DFT results

DFT-HSE06 run on Lu6In3PN2 in C2/m finished: average volume per atom = 21.2 Å^3/atom
PET-MAD-S 1.6 (machine-learned potential) run on PtRh2Ga in Cmmm finished: heat of formation = -0.37 eV per atom